Computed values

r2SCAN gives gold at the commensurate interface between Cu(111) and the Ta-terminated (0001) surface of trigonal Ta2N (most stable site, one solute atom per 0.72 nm², matched at 13:9 surface cells, rotated by 13.9°, Ta2N strained by -1.2% and -1.2%) (remark: an idealized interface, with no sites tried inside the Ta2N) a shortest Au-Cu distance from the solute of 2.59 Å, a Bader charge of the Au solute of -0.59 e and a volume of the Voronoi polyhedron around the Au solute of 12.7 Å³.